Crystal  Space group  System  Theory  Remark  Result
ScInS2  R-3m, rhombohedral  -  TM  -  atomic volume 22 Å³ per atom
BaSeI  Immm, orthorhombic  -  DFT (PBEsol)  -  softest optical mode frequency at q = 0 (negative if unstable) 37.17 cm⁻¹; direction-averaged optical dielectric constant 4.358; static refractive index n(0) averaged over directions 2.088
Ba2YAg5S6  C2/m, monoclinic  +0.5% biaxial strain in the (010) plane  r2SCAN meta-GGA  without LO-TO splitting  maximum zone-center phonon frequency (no LO-TO splitting) 321 cm⁻¹
Ti3MoN4  P-6m2, hexagonal  -  HSE06 hybrid DFT  -  B0 318 GPa
Y2TeH4  R-3m, rhombohedral  -  r2SCAN-L  -  heat of formation -0.9 eV/atom
Ag2MnPbS4  I-42m, tetragonal  -  PET-OMat-S (machine-learned potential)  -  atomic volume 24 Å³ per atom
ordered Mg0.25Cd0.75Te  Pmm2, orthorhombic  +2.4% shear strain between [001] and [010]  r2SCAN meta-GGA  -  calculated bandgap energy 1.5 eV
Al3BN4  P-43m  -  SOGGA  without LO-TO splitting  maximum zone-center phonon frequency (no LO-TO splitting) 759 cm⁻¹
Ti2VNi  P4/mmm, tetragonal  -  r2SCAN meta-GGA  -  DOS near EF (about ±0.2 eV) 1.085 states/eV per atom; avg. Fermi velocity vF 3.159 10⁵ m/s
WF3  C2/m, monoclinic  -  rVV10  -  heat of formation -2.2 eV/atom
CaLa2SiO6  R-3, rhombohedral  -  MACE-MPA-0 (machine-learned potential)  -  C44 43.01 GPa; Voigt-Reuss-Hill Poisson ratio ν_VRH 0.341; aggregate compressional wave velocity VP 5.960 km/s; polycrystalline shear wave velocity 2.930 km/s; θD^el 421.2 K
Zn2Al  C2/m, monoclinic  -  r2SCAN meta-GGA  -  heat of formation 0.0 eV/atom